Computed values

Ag$_{2}$ZnSiTe$_{4}$ [I$\bar{4}$], neutral Te vacancy defect, in the tellurium-rich limit | r²SCAN+rVV10 | energy of formation: 2.14 eV
TmRhAl [Pnma], neutral Al vacancy defect, in the aluminum-rich limit | r²SCAN | energy of formation: 2.49 eV
MgZnNiTi3O9 [P3], neutral Ti vacancy, Ti-rich | r²SCAN+U | energy of formation: 13.22 eV
AgCuAl$_{2}$S$_{4}$ [I$\bar{4}$2m], neutral Cu vacancy defect, in the copper-rich limit | r²SCAN | energy of formation: 0.69 eV